Computed values

We ran HSE06+D3(BJ)//r²SCAN+rVV10 on a single Pd adatom on bare InP(110) (including any reaction with the surface) (remark: the same calculation in r2SCAN+rVV10 missed its lab check; an atom lies within the surface; it reacts with the surface, and a lower structure may well be missing) and found that its adsorption energy relative to the isolated gas-phase atom (positive = exothermic) is 3.44 eV.
We ran RPBE on a single Sn adatom on bare ZrN(100) (unreacted with the surface) (remark: the same calculation in r2SCAN+rVV10 missed its lab check) and found that its adsorption energy relative to the isolated gas-phase atom (positive = exothermic) is 2.84 eV.